Relaxed structures from a DFT study of Mn substituting for Si at the (111) twin boundary in MnP-type NiSi

They can include metastable forms and reference structures, such as a clean host or a free molecule. Learned potentials proposed many of the starting structures, and made any amorphous part.

A periodic cell (MnNi120Si119, net moment 3.4 μB), relaxed in r2SCAN with the first 42 atoms held:
240
Lattice="10.3848 6.2326 0 -7.9396 6.2326 0 0 0 25.4229" pbc="T T T"
Ni 0.103 1.314 0
Ni -0.793 5.013 0
Ni 5.316 5.013 0
Ni -1.729 7.547 0
Ni 4.38 7.547 0
Ni 3.484 11.246 0
Si -4.029 7.242 1.133
Si 2.079 7.241 1.133
Si 8.188 7.241 1.133
Ni 2.18 2.553 1.3
Si -0.035 3.245 1.3
Si -2.482 4.264 1.333
Si 3.626 4.264 1.333
Ni 0.349 8.785 1.3
Ni 6.457 8.785 1.3
Si -1.867 9.478 1.3
Si 4.241 9.478 1.3
Si 1.794 10.497 1.333
Ni -4.705 5.041 1.553
Ni 1.403 5.041 1.553
Ni 7.512 5.041 1.553
Si -6.441 6.582 1.653
Si -0.333 6.581 1.653
Si 5.776 6.581 1.653
Si -6.441 6.582 23.769
Si -0.333 6.581 23.769
Si 5.776 6.581 23.769
Ni -4.705 5.041 23.87
Ni 1.403 5.041 23.87
Ni 7.512 5.041 23.87
Ni 2.18 2.553 24.123
Si -0.035 3.245 24.123
Si -2.482 4.264 24.09
Si 3.626 4.264 24.09
Ni 0.349 8.785 24.123
Ni 6.457 8.785 24.123
Si -1.867 9.478 24.123
Si 4.241 9.478 24.123
Si 1.794 10.497 24.09
Si -4.029 7.242 24.29
Si 2.079 7.241 24.29
Si 8.188 7.241 24.29
Ni -2.556 6.247 2.495
Ni 3.552 6.246 2.487
Ni 9.657 6.246 2.492
Ni -1.699 2.531 2.76
Ni -3.526 8.759 2.762
Ni 2.576 8.759 2.757
Si 2.135 2.178 3.506
Si 0.302 8.412 3.51
Si 6.411 8.414 3.508
Ni 0.423 3.699 3.678
Ni -1.412 9.927 3.691
Ni 4.696 9.931 3.676
Si -4.294 5.482 3.815
Si 1.816 5.482 3.816
Si 7.919 5.483 3.815
Si -1.826 4.5 3.909
Si 4.279 4.498 3.891
Si 2.443 10.729 3.893
Ni -6.528 6.244 4.003
Ni -0.418 6.247 4.016
Ni 5.689 6.245 4.004
Si 3.965 7.768 4.249
Si -0.307 1.541 4.254
Si -2.139 7.767 4.267
Ni -4.394 7.482 5
Ni 1.707 7.475 5.002
Ni 7.821 7.487 4.998
Ni 2.565 3.739 5.247
Ni -3.548 3.745 5.257
Ni 0.725 9.971 5.258
Si 0.303 3.45 5.969
Si -1.528 9.654 5.987
Si 4.573 9.656 5.96
Ni -1.407 4.973 6.217
Ni 4.703 4.963 6.179
Ni 2.871 11.189 6.175
Si -6.126 6.734 6.316
Si 6.099 6.727 6.319
Si -3.663 5.736 6.403
Si 2.444 5.726 6.409
Si 8.558 5.737 6.394
Si -0.003 6.733 6.353
Ni -0.436 1.275 6.541
Ni 3.845 7.494 6.535
Ni -2.261 7.493 6.567
Si -2.141 2.81 6.77
Si 3.965 2.795 6.773
Si 2.12 9.009 6.772
Ni 1.708 2.495 7.473
Ni -0.138 8.701 7.526
Ni 5.98 8.715 7.477
Ni -5.388 4.977 7.714
Ni 6.838 4.983 7.723
Ni 0.723 4.992 7.754
Si -1.497 4.718 8.549
Si 4.577 4.697 8.467
Si 2.739 10.911 8.452
Ni -3.256 6.213 8.722
Ni 2.851 6.217 8.716
Ni 8.967 6.228 8.697
Si -0.019 1.758 8.826
Si 4.256 7.954 8.822
Si -5.484 6.984 8.886
Si 6.722 6.973 8.915
Si -1.833 7.921 8.887
Ni -2.266 2.526 9.041
Si 0.613 6.938 9.016
Ni 3.838 2.544 9.069
Ni 2.006 8.753 9.064
Si -3.973 4.046 9.205
Si 2.124 4.072 9.242
Si 0.321 10.307 9.219
Ni 5.993 3.712 9.94
Ni 4.142 9.93 9.943
Ni -0.091 3.702 9.987
Ni -7.219 6.189 10.193
Ni 4.967 6.213 10.241
Ni -1.081 6.206 10.437
Si -3.361 5.85 11.042
Si 2.676 5.831 11.084
Si 8.882 5.941 11.061
Ni -5.03 7.381 11.138
Ni 7.131 7.443 11.17
Ni 1.057 7.476 11.247
Si 0.726 1.916 11.289
Si -1.849 3.022 11.362
Si 4.368 2.962 11.414
Ni 2.217 3.608 11.4
Ni -4.059 3.663 11.418
Si 4.892 8.188 11.378
Si -1.15 8.277 11.389
Si 2.49 9.257 11.418
Ni 0.277 9.984 11.427
Si -5.767 5.213 11.579
Si 6.462 5.244 11.578
Ni -0.994 1.273 12.712
Mn 0.118 3.781 12.712
Ni -2.09 4.947 12.71
Ni 4.169 4.911 12.711
Si -0.045 6.107 12.711
Ni -2.82 7.436 12.711
Ni 3.214 7.439 12.711
Ni 2.343 11.19 12.71
Si -5.768 5.212 13.845
Si 6.462 5.243 13.845
Si 4.368 2.962 14.008
Ni 2.217 3.607 14.023
Ni -4.06 3.663 14.004
Si 4.892 8.186 14.045
Si -1.15 8.275 14.034
Si 2.49 9.258 14.005
Ni 0.277 9.983 13.996
Si 0.726 1.915 14.135
Si -1.85 3.024 14.061
Ni 1.057 7.476 14.176
Si 2.678 5.831 14.339
Ni -5.029 7.381 14.285
Ni 7.132 7.442 14.253
Si -3.361 5.849 14.379
Si 8.882 5.94 14.361
Ni -1.081 6.205 14.986
Ni -7.219 6.189 15.231
Ni 4.967 6.213 15.183
Ni -0.091 3.702 15.436
Ni 5.994 3.711 15.483
Ni 4.142 9.93 15.48
Si -3.973 4.045 16.217
Si 2.123 4.072 16.181
Si 0.321 10.306 16.204
Ni -2.266 2.526 16.381
Ni 3.838 2.545 16.352
Si 0.613 6.938 16.406
Ni 2.006 8.752 16.358
Si -5.485 6.984 16.537
Si 6.723 6.973 16.508
Si -1.834 7.92 16.536
Si -0.019 1.757 16.597
Si 4.256 7.954 16.601
Ni -3.257 6.213 16.7
Ni 2.85 6.217 16.706
Ni 8.967 6.228 16.726
Si -1.498 4.718 16.874
Si 4.577 4.696 16.955
Si 2.739 10.91 16.971
Ni -5.388 4.977 17.709
Ni 0.723 4.992 17.669
Ni 6.838 4.983 17.7
Ni -0.138 8.7 17.897
Ni 5.98 8.714 17.946
Ni 1.709 2.495 17.95
Si 3.966 2.795 18.649
Si -2.141 2.809 18.653
Si 2.12 9.008 18.651
Ni -0.436 1.275 18.882
Ni -2.262 7.493 18.856
Ni 3.844 7.493 18.888
Si -3.663 5.736 19.019
Si 2.444 5.725 19.013
Si 8.558 5.737 19.029
Si -6.127 6.733 19.107
Si -0.004 6.732 19.071
Si 6.099 6.727 19.105
Ni -1.407 4.973 19.206
Ni 4.704 4.962 19.243
Ni 2.871 11.189 19.247
Si -1.528 9.654 19.436
Si 0.303 3.449 19.455
Si 4.573 9.656 19.463
Ni -3.548 3.745 20.165
Ni 2.565 3.739 20.176
Ni 0.725 9.971 20.164
Ni -4.394 7.481 20.422
Ni 1.706 7.475 20.42
Ni 7.821 7.486 20.424
Si -0.307 1.541 21.169
Si -2.139 7.767 21.156
Si 3.965 7.768 21.174
Ni -6.527 6.244 21.42
Ni -0.417 6.246 21.406
Ni 5.69 6.244 21.419
Si -1.826 4.5 21.514
Si 4.279 4.498 21.531
Si 2.444 10.728 21.529
Si -4.293 5.481 21.608
Si 1.816 5.482 21.607
Si 7.92 5.482 21.608
Ni 0.423 3.698 21.747
Ni -1.412 9.927 21.733
Ni 4.697 9.93 21.749
Si 2.136 2.177 21.917
Si 0.302 8.411 21.913
Si 6.411 8.414 21.915
Ni -1.699 2.531 22.663
Ni -3.527 8.759 22.661
Ni 2.576 8.759 22.665
Ni -2.556 6.246 22.927
Ni 3.552 6.246 22.935
Ni 9.658 6.246 22.93

A periodic cell (MnNi120Si119, net moment 4.5 μB), relaxed in r2SCAN with the first 42 atoms held:
240
Lattice="10.3848 6.2326 0 -7.9396 6.2326 0 0 0 25.4229" pbc="T T T"
Ni 0.103 1.314 0
Ni -0.793 5.013 0
Ni 5.316 5.013 0
Ni -1.729 7.547 0
Ni 4.38 7.547 0
Ni 3.484 11.246 0
Si -4.029 7.242 1.133
Si 2.079 7.241 1.133
Si 8.188 7.241 1.133
Ni 2.18 2.553 1.3
Si -0.035 3.245 1.3
Si -2.482 4.264 1.333
Si 3.626 4.264 1.333
Ni 0.349 8.785 1.3
Ni 6.457 8.785 1.3
Si -1.867 9.478 1.3
Si 4.241 9.478 1.3
Si 1.794 10.497 1.333
Ni -4.705 5.041 1.553
Ni 1.403 5.041 1.553
Ni 7.512 5.041 1.553
Si -6.441 6.582 1.653
Si -0.333 6.581 1.653
Si 5.776 6.581 1.653
Si -6.441 6.582 23.769
Si -0.333 6.581 23.769
Si 5.776 6.581 23.769
Ni -4.705 5.041 23.87
Ni 1.403 5.041 23.87
Ni 7.512 5.041 23.87
Ni 2.18 2.553 24.123
Si -0.035 3.245 24.123
Si -2.482 4.264 24.09
Si 3.626 4.264 24.09
Ni 0.349 8.785 24.123
Ni 6.457 8.785 24.123
Si -1.867 9.478 24.123
Si 4.241 9.478 24.123
Si 1.794 10.497 24.09
Si -4.029 7.242 24.29
Si 2.079 7.241 24.29
Si 8.188 7.241 24.29
Ni -2.555 6.244 2.487
Ni 3.554 6.244 2.486
Ni 9.662 6.244 2.485
Ni -1.694 2.525 2.756
Ni -3.527 8.757 2.755
Ni 2.582 8.754 2.759
Si 2.136 2.17 3.499
Si 0.314 8.399 3.508
Si 6.412 8.4 3.499
Ni 0.426 3.692 3.678
Ni -1.4 9.919 3.666
Ni 4.699 9.916 3.678
Si -4.288 5.463 3.807
Si 1.82 5.476 3.811
Si 7.928 5.473 3.808
Si -1.823 4.493 3.89
Si 4.287 4.495 3.887
Si 2.451 10.726 3.885
Ni -6.519 6.235 3.997
Ni -0.412 6.237 4.011
Ni 5.697 6.237 3.998
Si -0.298 1.533 4.245
Si -2.132 7.763 4.243
Si 3.97 7.756 4.253
Ni -4.387 7.463 4.976
Ni 1.716 7.46 5.005
Ni 7.832 7.476 4.979
Ni -3.539 3.72 5.238
Ni 2.564 3.733 5.233
Ni 0.737 9.963 5.245
Si 0.318 3.424 5.97
Si 4.594 9.642 5.966
Si -1.517 9.65 5.955
Ni -1.394 4.943 6.181
Ni 4.712 4.954 6.171
Ni 2.89 11.179 6.163
Si -6.102 6.714 6.315
Si 0.007 6.697 6.346
Si 6.115 6.716 6.313
Si -3.656 5.711 6.379
Si 2.457 5.707 6.419
Si 8.579 5.731 6.374
Ni -0.416 1.253 6.53
Ni -2.254 7.474 6.526
Ni 3.851 7.474 6.542
Si 3.979 2.783 6.705
Si 2.142 9.008 6.75
Si -2.14 2.77 6.753
Ni 1.719 2.465 7.469
Ni -0.117 8.699 7.482
Ni 5.987 8.692 7.487
Ni -5.369 4.96 7.718
Ni 6.877 4.976 7.683
Ni 0.767 4.942 7.765
Si 2.773 10.897 8.446
Si 4.605 4.633 8.464
Si -1.516 4.657 8.46
Ni -3.24 6.174 8.688
Ni 2.871 6.153 8.749
Ni 8.986 6.203 8.697
Si 0.002 1.719 8.809
Si -1.828 7.913 8.819
Si 4.278 7.901 8.835
Ni 3.9 2.455 8.934
Si 0.649 6.944 8.921
Si 6.744 6.936 8.918
Si -5.467 6.956 8.917
Ni -2.259 2.499 9.043
Ni 2.046 8.729 9.033
Si -3.958 4.031 9.214
Si 0.38 10.282 9.185
Si 2.191 3.95 9.296
Ni 6.145 3.693 9.813
Ni 4.159 9.896 9.941
Ni -0.154 3.671 9.96
Ni 4.994 6.142 10.24
Ni -7.229 6.18 10.197
Ni -1.12 6.189 10.214
Si 2.792 5.808 11.146
Si -3.36 5.909 11.056
Si 8.876 5.877 11.059
Ni -5.124 7.393 11.177
Ni 1.037 7.406 11.172
Ni 7.127 7.389 11.184
Mn 4.305 3.224 11.341
Si -1.213 8.207 11.343
Si 0.6 1.914 11.36
Si -1.82 2.975 11.413
Ni -4.028 3.66 11.416
Si 4.914 8.163 11.38
Si 2.489 9.215 11.407
Ni 0.289 9.894 11.403
Ni 1.932 3.668 11.497
Si 6.469 5.149 11.578
Si -5.759 5.195 11.565
Si 0.315 5.23 11.586
Ni -1.066 1.218 12.725
Ni -1.952 4.923 12.697
Ni -2.869 7.459 12.719
Ni 3.214 7.481 12.73
Ni 2.341 11.164 12.704
Ni 4.243 5.096 12.921
Si -5.753 5.243 13.833
Si 0.36 5.232 13.849
Si 6.485 5.255 13.86
Si 0.652 2.006 14.019
Si -1.799 3.007 14.012
Si 4.316 3.012 13.97
Ni -4.021 3.699 14.009
Ni 2.113 3.71 14.034
Si -1.193 8.231 14.026
Si 4.917 8.219 14.042
Si 2.471 9.247 14.015
Ni 0.26 9.935 14.011
Ni -5.077 7.449 14.23
Ni 1.019 7.449 14.249
Ni 7.144 7.447 14.263
Si -3.342 5.903 14.359
Si 2.751 5.934 14.422
Si 8.884 5.897 14.377
Ni -7.221 6.248 15.186
Ni -1.121 6.244 15.189
Ni 5.004 6.249 15.219
Ni -0.14 3.725 15.473
Ni 5.972 3.725 15.476
Ni 4.139 9.959 15.47
Si -3.973 4.072 16.212
Si 2.134 4.079 16.231
Si 0.306 10.307 16.215
Ni -2.259 2.555 16.385
Ni 3.842 2.561 16.359
Ni 2.014 8.785 16.382
Si -5.483 7.005 16.503
Si 0.619 7 16.514
Si 6.737 7.003 16.528
Si -0.006 1.753 16.599
Si -1.851 7.986 16.6
Si 4.27 7.989 16.61
Ni -3.254 6.237 16.712
Ni 2.855 6.247 16.743
Ni 8.97 6.24 16.718
Si -1.531 4.717 16.959
Si 4.578 4.712 16.965
Si 2.75 10.949 16.956
Ni -5.383 5.005 17.7
Ni 0.721 5.004 17.711
Ni 6.836 5 17.708
Ni -0.128 8.739 17.949
Ni 1.71 2.505 17.957
Ni 5.99 8.743 17.959
Si -2.136 2.811 18.671
Si 3.967 2.807 18.658
Si 2.135 9.041 18.668
Ni -0.431 1.279 18.886
Ni -2.265 7.51 18.886
Ni 3.844 7.514 18.892
Si -3.659 5.744 19.027
Si 2.449 5.746 19.04
Si 8.559 5.747 19.031
Si -6.117 6.746 19.104
Si 6.098 6.747 19.107
Si -0.011 6.751 19.107
Ni -1.402 4.98 19.249
Ni 2.874 11.211 19.246
Ni 4.706 4.977 19.251
Si 0.304 3.448 19.468
Si -1.53 9.678 19.465
Si 4.581 9.685 19.466
Ni -3.544 3.753 20.18
Ni 2.566 3.751 20.181
Ni 0.73 9.986 20.177
Ni -4.394 7.491 20.428
Ni 1.713 7.492 20.435
Ni 7.822 7.491 20.432
Si -0.305 1.543 21.174
Si -2.138 7.776 21.175
Si 3.971 7.778 21.177
Ni -6.522 6.25 21.42
Ni -0.415 6.252 21.421
Ni 5.693 6.251 21.421
Si -1.825 4.504 21.535
Si 4.282 4.505 21.535
Si 2.45 10.737 21.532
Si -4.29 5.491 21.613
Si 1.816 5.49 21.615
Si 7.924 5.49 21.614
Ni 0.425 3.703 21.753
Ni -1.409 9.937 21.751
Ni 4.7 9.938 21.753
Si 2.135 2.183 21.919
Si 0.302 8.419 21.92
Si 6.411 8.418 21.92
Ni -1.698 2.531 22.666
Ni -3.53 8.764 22.666
Ni 2.578 8.765 22.667
Ni 9.663 6.25 22.937
Ni -2.554 6.251 22.938
Ni 3.555 6.251 22.938

A periodic cell (MnNi120Si119, net moment 4.5 μB), relaxed in r2SCAN with the first 42 atoms held:
240
Lattice="10.3848 6.2326 0 -7.9396 6.2326 0 0 0 25.4229" pbc="T T T"
Ni 0.103 1.314 0
Ni -0.793 5.013 0
Ni 5.316 5.013 0
Ni -1.729 7.547 0
Ni 4.38 7.547 0
Ni 3.484 11.246 0
Si -4.029 7.242 1.133
Si 2.079 7.241 1.133
Si 8.188 7.241 1.133
Ni 2.18 2.553 1.3
Si -0.035 3.245 1.3
Si -2.482 4.264 1.333
Si 3.626 4.264 1.333
Ni 0.349 8.785 1.3
Ni 6.457 8.785 1.3
Si -1.867 9.478 1.3
Si 4.241 9.478 1.3
Si 1.794 10.497 1.333
Ni -4.705 5.041 1.553
Ni 1.403 5.041 1.553
Ni 7.512 5.041 1.553
Si -6.441 6.582 1.653
Si -0.333 6.581 1.653
Si 5.776 6.581 1.653
Si -6.441 6.582 23.769
Si -0.333 6.581 23.769
Si 5.776 6.581 23.769
Ni -4.705 5.041 23.87
Ni 1.403 5.041 23.87
Ni 7.512 5.041 23.87
Ni 2.18 2.553 24.123
Si -0.035 3.245 24.123
Si -2.482 4.264 24.09
Si 3.626 4.264 24.09
Ni 0.349 8.785 24.123
Ni 6.457 8.785 24.123
Si -1.867 9.478 24.123
Si 4.241 9.478 24.123
Si 1.794 10.497 24.09
Si -4.029 7.242 24.29
Si 2.079 7.241 24.29
Si 8.188 7.241 24.29
Ni -2.552 6.249 2.486
Ni 9.665 6.249 2.484
Ni 3.56 6.25 2.48
Ni -1.692 2.527 2.757
Ni -3.523 8.759 2.759
Ni 2.585 8.759 2.755
Si 2.146 2.172 3.502
Si 0.313 8.407 3.501
Si 6.424 8.413 3.505
Ni 0.436 3.694 3.664
Ni -1.397 9.928 3.673
Ni 4.711 9.931 3.674
Si -4.28 5.482 3.814
Si 1.828 5.478 3.805
Si 7.935 5.481 3.81
Si -1.815 4.5 3.886
Si 4.295 4.503 3.879
Si 2.458 10.732 3.877
Ni -6.511 6.241 3.995
Ni -0.404 6.243 4
Ni 5.705 6.245 3.999
Si -0.294 1.536 4.249
Si 3.985 7.771 4.242
Si -2.126 7.768 4.251
Ni -4.379 7.48 4.994
Ni 1.73 7.477 4.982
Ni 7.841 7.482 4.987
Ni -3.527 3.744 5.246
Ni 2.586 3.742 5.228
Ni 0.75 9.971 5.238
Si 0.32 3.437 5.945
Si -1.501 9.664 5.96
Si 4.609 9.661 5.962
Ni -1.386 4.967 6.171
Ni 4.733 4.967 6.163
Ni 2.9 11.184 6.151
Si -6.101 6.722 6.308
Si 0.012 6.73 6.314
Si 6.128 6.728 6.317
Si -3.638 5.735 6.41
Si 2.474 5.729 6.382
Si 8.59 5.735 6.387
Ni -0.409 1.271 6.543
Ni -2.242 7.497 6.541
Ni 3.872 7.491 6.527
Si -2.116 2.799 6.748
Si 3.997 2.805 6.746
Si 2.158 9.011 6.74
Ni 1.742 2.496 7.43
Ni -0.093 8.717 7.47
Ni 6.016 8.721 7.472
Ni -5.357 4.984 7.734
Ni 0.756 4.981 7.703
Ni 6.877 4.979 7.714
Si 2.772 10.871 8.42
Si -1.502 4.701 8.464
Si 4.623 4.692 8.454
Ni -3.224 6.223 8.738
Ni 2.896 6.21 8.693
Ni 9.008 6.211 8.694
Si 4.308 7.943 8.819
Si -1.795 7.956 8.831
Si 0.056 1.724 8.855
Si -5.452 7.018 8.863
Si 0.665 6.967 8.903
Si 6.782 6.976 8.893
Ni -2.213 2.527 9.024
Ni 3.896 2.554 9.027
Ni 2.053 8.745 9.034
Si -3.93 4.038 9.219
Si 2.148 4.034 9.197
Si 0.355 10.288 9.21
Ni -0.11 3.71 9.917
Ni 6.04 3.71 9.939
Ni 4.189 9.906 9.946
Ni -7.145 6.116 10.075
Ni -1.05 6.212 10.233
Ni 5.046 6.203 10.216
Si 2.827 5.915 11.037
Ni -4.879 7.394 11.039
Si -3.243 5.829 11.074
Si 8.976 5.927 11.055
Ni 7.176 7.422 11.143
Ni 1.074 7.412 11.177
Si -1.726 2.974 11.426
Si 4.407 2.99 11.399
Ni -3.969 3.663 11.429
Ni 2.25 3.73 11.378
Si -1.131 8.201 11.39
Si 4.955 8.188 11.378
Si 2.519 9.228 11.404
Ni 0.317 9.925 11.414
Mn 0.734 1.849 11.539
Si -5.704 5.266 11.541
Si 0.424 5.151 11.565
Si 6.544 5.234 11.568
Ni 4.205 4.93 12.712
Ni -2.846 7.446 12.715
Ni 3.245 7.455 12.713
Ni 2.349 11.166 12.734
Ni -1.205 1.188 12.817
Ni -1.926 4.918 12.761
Si -5.781 5.207 13.819
Si 0.339 5.21 13.836
Si 6.456 5.21 13.839
Si -1.844 2.987 14.036
Si 4.283 2.981 13.991
Ni 2.051 3.645 13.975
Ni -4.043 3.682 14.026
Si 2.467 9.214 14.005
Ni 0.25 9.893 14.025
Si 0.558 1.955 14.095
Si -1.19 8.189 14.059
Si 4.907 8.203 14.054
Ni -5.123 7.424 14.197
Si 2.758 5.852 14.341
Ni 1.034 7.408 14.261
Ni 7.095 7.406 14.307
Si 8.85 5.848 14.411
Si -3.374 5.894 14.364
Ni -7.238 6.193 15.213
Ni -1.134 6.206 15.195
Ni 4.973 6.208 15.192
Ni -0.167 3.705 15.489
Ni 5.947 3.694 15.465
Ni 4.123 9.935 15.473
Si 2.109 4.041 16.188
Si -3.989 4.054 16.223
Si 0.279 10.279 16.226
Ni -2.288 2.53 16.405
Ni 3.825 2.53 16.364
Ni 1.995 8.762 16.376
Si -5.495 6.979 16.49
Si 0.603 6.974 16.516
Si 6.706 6.969 16.541
Si -0.031 1.722 16.608
Si -1.862 7.958 16.602
Si 4.243 7.959 16.602
Ni -3.271 6.216 16.716
Ni 2.836 6.21 16.694
Ni 8.941 6.21 16.74
Si -1.552 4.693 16.974
Si 4.558 4.689 16.954
Si 2.726 10.915 16.969
Ni -5.402 4.988 17.7
Ni 0.713 4.978 17.698
Ni 6.813 4.974 17.716
Ni 1.694 2.483 17.946
Ni -0.141 8.713 17.957
Ni 5.965 8.717 17.958
Si -2.156 2.793 18.682
Si 3.952 2.787 18.657
Si 2.12 9.021 18.668
Ni -0.448 1.261 18.891
Ni -2.277 7.493 18.888
Ni 3.829 7.494 18.885
Si -3.673 5.726 19.028
Si 2.438 5.727 19.018
Si 8.541 5.726 19.04
Si -6.131 6.731 19.105
Si -0.019 6.724 19.106
Si 6.081 6.727 19.114
Ni 4.689 4.957 19.245
Ni -1.414 4.962 19.256
Ni 2.86 11.195 19.251
Si 0.296 3.431 19.463
Si -1.542 9.66 19.47
Si 4.567 9.669 19.466
Ni -3.558 3.739 20.186
Ni 2.554 3.738 20.174
Ni 0.721 9.968 20.184
Ni -4.404 7.477 20.428
Ni 1.705 7.474 20.43
Ni 7.81 7.477 20.436
Si -0.314 1.534 21.175
Si -2.146 7.765 21.175
Si 3.962 7.766 21.173
Ni -6.53 6.242 21.422
Ni -0.421 6.24 21.421
Ni 5.685 6.24 21.424
Si -1.834 4.496 21.537
Si 4.274 4.494 21.53
Si 2.443 10.729 21.534
Si -4.299 5.481 21.615
Si 1.812 5.478 21.612
Si 7.917 5.478 21.617
Ni 0.419 3.694 21.75
Ni -1.414 9.924 21.756
Ni 4.692 9.927 21.752
Si 2.131 2.177 21.919
Si 0.298 8.405 21.921
Si 6.403 8.408 21.923
Ni -1.702 2.526 22.668
Ni -3.534 8.759 22.667
Ni 2.574 8.759 22.666
Ni -2.557 6.246 22.936
Ni 3.549 6.244 22.934
Ni 9.658 6.245 22.935
